First-principles data

Formula  System  Method  Remark  Adsorption energy before reaction (negative if bound) [eV]
Si(111) with a full layer of F, one on each top Si atom  etch step (*Si)3SiF + FNO(g) → (*Si)2SiF2 + *Si(NO) (FNO breaking the Si-Si back bond), 1.15 nm² cell  HSE06-D3(BJ)//r2SCAN+rVV10  not checked against measurements  -0.14